First-principles data

[HISS] HfO2 (Pca21), Mg on Hf's site, net spin 1 μB at charge -1 and 0 μB at charge -2 (remark: one charge is never the lowest (negative U); such values missed their lab check): PL band width W(0 K) for electron capture by the -1 state = 0.58 eV
[HISS] SiO2 on Si0.75Ge0.25(110) strained to Si, Si dangling bond (backed by three Si, a centre of the Pb family) with added O near the interface, 0.8 Å into the Si0.75Ge0.25 from interface 2 (remark: one site in one model; the site was built around H, so may be tight; a lower structure may be missing; the passivant also bonds to other atoms; a nearby site is lower; a lower state of another sort isn't counted; not checked against measurements): binding energy of O relative to a free O atom (positive if bound), charge state -1 before and after binding = 5.24 eV
[HSE06 (partly with r2SCAN force constants) + T-matrix and Boltzmann transport] wurtzite AlN (No. 186), substitutional ruthenium on the aluminum site (RuAl), charge state -2, 3 unpaired electrons, free-carrier scattering neglected, defect concentration 1 × 10²⁰ cm⁻³, T = 300 K, RTA (remark: the same calculation in r2SCAN missed its lab check on dopants that give free carriers; the defect's scattering is probably a little low; leaves out scattering by the defect's spin or reorientation): frequency below which phonons contribute 50% of κL = 4.9 THz, phonon mean free path at 50% cumulative thermal conductivity = 81 nm
[rev-vdW-DF2] adsorbed SiHI2 on tetragonal MoSi2(112) (Si termination, 6.5 Br/nm² preadsorbed), simulation cell of 1.24 nm² in the surface plane (remark: the surface itself rearranges; the layer rearranges into a higher form than its reference, and a lower one may exist; the layer has a lower arrangement that the search missed): q_Bader(ads) = -0.04 e, work function shift upon adsorption = -0.19 eV, largest harmonic frequency of the adsorbed species = 2134 1/cm
[PBEsol ΔSCF on r2SCAN+rVV10 geometries] surface-hydroxylated m-ZrO2(-111) (4.5 OH_br/nm²), Zr atom (in C9H17N2O3Zr; bonded to 2 N and 5 C, and to 2 O of the surface) of the adsorbed product of the step O-Zr(C5H5)(NMe2)2* + O3 → O-Zr(C5H5)(NMe2)(NMeCH2-OOOH)* (earlier: ZrCp(NMe2)3 binds at O-H and loses NMe2 as HNMe2), surface coverage 0.75 nm⁻² (remark: not checked against measurements; the product may have lower forms; less sure for a transition metal in a compound): shift in Zr 3d5/2 binding energy from Zr bonded to 3 N and 5 C in gas-phase ZrCp(NMe2)3 = 0.30 eV
[HSE06 on r2SCAN geometries] amorphous In-Ga-Zn oxide (In:Ga:Zn = 3:2:1), Zn atom (bonded to 4 O; to 5 O without the defect; 3.10 Å from the defect) at an O vacancy with one H 2.4 Å away (charge -1; as H on metal; the missing O was bonded to 1 In, 1 Ga and 2 Zn; the metals nearest to the vacant site are In at 1.7 Å, In at 1.9 Å, Ga at 2.5 Å, In at 2.5 Å and In at 3.4 Å) (remark: such values missed their lab check; a learned potential made the glass; it may ionize in a larger cell; metals trap two of the electrons, and in HSE06 such forms are almost never as stable as charge +1): ⁶⁷Zn C_Q = -19.6 MHz
[HISS] ZrHfO4 (No. 7), pair made of an interstitial hydrogen atom and substitutional fluorine on the oxygen site (H_i–F_O), 1Hf+2Zr-coordinated O site (mean 2.11 Å), net spin polarization 1 μB in the +1 charge state and 0 μB in the 0 charge state, 0 state taken in its metastable configuration (remark: one charge is never the lowest (negative U); the host also self-traps holes; such values missed their lab check): vertical photoluminescence energy for hole capture at charge 0 = 4.53 eV
[PBEsol ΔSCF on r2SCAN+rVV10 geometries] TiN(100) (clean surface), C atom (in C2H6N; bonded to 3 H and N; one of 2 alike) of the adsorbed product of the step Zr(NMe2)4 → Zr(NMe2)3* + NMe2*, surface coverage 0.86 nm⁻² (remark: not checked against measurements; the program warned about the relaxation's electronic state; the product may have lower forms; the hole is probably overscreened in this small cell): core-level C 1s binding-energy shift (relative to C bonded to 3 H and N in gaseous Zr(NMe2)4, a mean over 8 such atoms, after adding the adsorbate-free surface's work function) = -1.97 eV
[r2SCAN+rVV10] Si(111) covered with hydrogen except at the reacting site, band of the twist of SiH2 bonded to Cl and Si (one mode per cell) at the reacting site after the step SiH2Cl2(g) → SiH2Cl* + Cl* (at two neighbouring top atoms (bare Si and bare Si)), lateral cell size 1.2 nm² (remark: not checked against measurements; the product may have lower forms): absolute IR intensity A per cell (E-field perpendicular to the surface) = 0.3 km/mol
[optB88-vdW//rev-vdW-DF2] reaction TaCp(NH)* → Ta(Cp)* + NH* on N-terminated ε-TaN(10-11) (remark: this method puts whole depositions too far uphill): reaction energy with each species adsorbed separately = 0.00 eV
[PBEsol on rescaled r2SCAN geometries] single He atom inserted into amorphous TaN, in one cell, at the highest saddle of the easiest endless path, with nearby atoms Ta 1.91, N 2.08, Ta 2.27 Å away, without zero-point energy (remark: not checked against measurements; one hop may have a higher saddle; an unconverged hop may be higher; for H in metallic glasses such barriers are mostly above the measured ones; a learned potential made the glass): activation energy of permeation per atom, from He gas = 3.13 eV, diffusion energy barrier = 2.49 eV
[r2SCAN+rVV10] a shorted capacitor of polar (Pca21) Hf0.5Zr0.5O2 (001) between Mo(110) electrodes, 8 cation planes thick, ordered alloy, bcc Mo strained to fit the film, abrupt single-domain model, polarization counted from cubic fluorite, with Sr in place of all the outermost cations and 1 O removed for each outermost cation at its top interface, polarized toward the top interface, planes counted from the interface that the polarization points away from (remark: not checked against measurements; the film became distorted at an interface): average Bader charge of the cations in cation plane 1 = 2.47 e, average Bader charge of the cations in cation plane 2 = 2.67 e, average Bader charge of the cations in cation plane 3 = 2.67 e, average Bader charge of the cations in cation plane 4 = 2.67 e, average Bader charge of the cations in cation plane 5 = 2.67 e, average Bader charge of the cations in cation plane 6 = 2.67 e